DFT results

formula & symmetry & system & functional & remark & surface energy σ [J/m^2] \\
\hline
(100)-oriented monoclinic AgTeI surface & C2/m & 10.9 Å thick film & HSE06 & doubtful: it includes the strain energy of another functional's geometry & 0.05 \\
(100)-oriented tetragonal Cd$_4$SSe$_2$Te surface & I$\bar{4}$2m & 9.2 Å thick film & PET-OMAD-S (machine-learned potential) & doubtful: the cell's symmetry or starting geometry may have kept it from a lower structure & 0.66 \\
CuInO3 & R3m & (11-20) surface, 8.5 Å film & PBEsol & doubtful: the cells may differ in a second way, such as a distortion that only some of them made, so their differences needn't come from the stated change & 0.93 \\
Mg2NiSi & P63/mmc & (11-20) surface, 6.1 Å film & PBEsol & - & 1.21 \\
(110)-oriented tetragonal Rh$_4$PtAl$_5$ surface & P4/mmm & 8.3 Å thick film & BEEF-vdW & doubtful: it includes the strain energy of another functional's geometry & 1.70 \\
(010)-oriented orthorhombic HfNb$_2$P surface & Cmcm & 9.8 Å thick film & HSE06 & doubtful: it includes the strain energy of another functional's geometry & 2.48 \\
(010)-oriented orthorhombic Sc$_3$Mn$_2$PdGe$_3$ surface & Amm2 & 11.3 Å thick film & r2SCAN & not the ground state; doubtful & 1.74 \\
(100)-oriented orthorhombic Ag$_3$AsS$_4$ surface & Pmn2$_1$ & 7.7 Å thick film & r2SCAN & - & 0.30 \\
LaIr2GaGe & P4/nmm & (100) surface, 10.5 Å film & HISS & doubtful: it includes the strain energy of another functional's geometry & 1.52 \\
(110)-oriented orthorhombic Al$_2$NP surface & Pmc2$_1$ & 6.0 Å thick film & r2SCAN+D3(BJ)-ATM & - & 1.10 \\
(101)-oriented tetragonal Al$_8$Si surface & I4/mmm & 3.6 Å thick film & PET-OMat-S (machine-learned potential) & - & 1.03 \\
(100)-oriented tetragonal MgCu$_2$GeSe$_4$ surface & I$\bar{4}$2m & 14.3 Å thick film & PET-OMat-S (machine-learned potential) & - & 0.65 \\
(10$\bar{1}$0)-oriented hexagonal Hf$_3$RhCo$_2$Al$_3$ surface & P$\bar{6}$2m & 17.8 Å thick film & HSE06 & doubtful: it includes the strain energy of another functional's geometry & 2.33 \\
(100)-oriented tetragonal ZrTaCoSi$_2$ surface & I$\bar{4}$m2 & 3.8 Å thick film & r2SCAN & doubtful & 1.98 \\
(11$\bar{2}$0)-oriented trigonal La$_3$Bi$_2$S surface & P$\bar{3}$m1 & 8.9 Å thick film & LDA & doubtful: it includes the strain energy of another functional's geometry & 0.98 \\
Pb2SeTe & C2/m & (010) surface, 4.4 Å film & LDA & doubtful: it includes the strain energy of another functional's geometry & 0.33 \\
CaMgCu & P21/c & (110) surface, 8.3 Å film & MS-PBEl & doubtful: it includes the strain energy of another functional's geometry & 0.85 \\
(110)-oriented tetragonal Ti$_4$RuAg surface & P4/mmm & 8.5 Å thick film & r2SCAN+D3(BJ)-ATM & - & 2.37 \\
La3RhSe2 & I4/mmm & (110) surface, 12.1 Å film & BEEF-vdW & doubtful: it includes the strain energy of another functional's geometry & 0.60 \\
(100)-oriented orthorhombic MoCo$_3$ surface & Pmmn & 4.0 Å thick film & r2SCAN+rVV10 & doubtful: it includes the strain energy of another functional's geometry & 2.88 \\
(100)-oriented tetragonal Sc$_3$SnO surface & P4/mbm & 6.2 Å thick film & PBEsol & doubtful: this method may have relaxed the cell to another structure than the given one & 1.40 \\
(001)-oriented tetragonal VPd surface & P4/nmm & 5.9 Å thick film & r2SCAN & - & 1.73 \\
SrRh2Sn2 & I4/mmm & (100) surface, 4.4 Å film & r2SCAN & - & 1.09 \\
(100)-oriented monoclinic In$_3$Ga$_2$Sn$_2$ surface & C2/m & 15.3 Å thick film & MS0 & doubtful: it includes the strain energy of another functional's geometry & 0.47 \\